DFT results

monoclinic Ag5Al3 (C2/m), (100) facet, 13.9-Å-thick slab / DFT-HSE06 (remark: doubtful: it includes the strain energy of another functional's geometry) / E_surf: 0.81 J/m^2
orthorhombic Ca3Nb3Ir6AlZn2 (F222) / DFT-r2SCAN / mean Zn–neighbor distance (4 nearest neighbors): 2.591 Å
trigonal Sr2Ag6Sn (P-3m1) / r2SCAN+D3(BJ)-ATM / average DOS within approximately ±0.2 eV of the Fermi level: 0.431 states/eV per atom
tetragonal KGaPo2 (I4/mcm) / r2SCAN+D3(BJ)-ATM+SOC (remark: doubtful: it includes the strain energy of another functional's geometry) / formation energy: -0.57 eV atom⁻¹
tetragonal NdCo2As2 (I4/mmm) / DFT-PBEsol / total magnetic moment per atom: 0.96 μ_B/atom
orthorhombic Nb3CN2 (Immm), (001) facet, 9.4-Å-thick slab / DFT-r2SCAN / work function Φ: 3.31 eV
orthorhombic vanadium disulfide (VS2) (Cmce) / r2SCAN+D3(BJ) (remark: doubtful) / volume per atom: 17.4 Å³/atom
TiRu2Ni (P4/mmm) / DFT-PBEsol / average DOS within approximately ±0.4 eV of the Fermi level: 0.961 states/eV per atom